DFT results

Task: estimate the r²SCAN+rVV10 result for the reaction O-InMe2* → O-In(CH2)* + CH4 (hydrogen transfer between ligands; following O-H* + InMe3 → O-InMe2* + CH4; the grafted In is bonded to one O and one OH of the surface) on α-cristobalite SiO$_2$(101) surface with a single-silanol density of 4.9 nm⁻² (1.63 nm² surface cell) (remark: other bonds change too).
Answer: zero-point vibrational contribution to the energy of reaction to the separated products 0.01 eV

Q: What does r²SCAN+rVV10 give for the reaction Sn-O + HF → Sn-F + H-O of one molecule with one Sn-O bond in ZnSnO$_3$ in non-crystalline form (at a representative 2.04 Å Sn–O bond, with the attacked Sn coordinated by 6 O, and the leaving O by 2 Sn and 1 Zn at 127° and 128° to that bond) (remark: a learned potential made the glass; other bonds change too; the molecule falls apart with no barrier; the attacked bond doesn't fully break; includes a lasting rearrangement of the glass)?
A: The ΔZPE of reaction (vs. free molecule + bare glass) is 0.12 eV.

Task: estimate the r²SCAN+rVV10 result for the reaction I* + H* → HI(g) (recombinative desorption) at an adatom and the nearest rest atom (Ge-I and Ge-H) on otherwise clean adatom-reconstructed Ge(111)-2×2 surface (1.66 nm² surface cell).
Answer: zero-point vibrational contribution to the energy of reaction to the separated products -0.09 eV

Task: estimate the r²SCAN+rVV10 result for the etch step (*Si)(*SiH)2SiH + Br(g) → (*Si)(*SiH)2Si• + HBr(g) (Br• taking H) on slab of Si(110) whose top-layer atoms are each capped with one H (1.25 nm² surface cell) (remark: without the halogen atom's spin-orbit coupling).
Answer: ΔZPE of reaction (isolated reactants to isolated products) -0.05 eV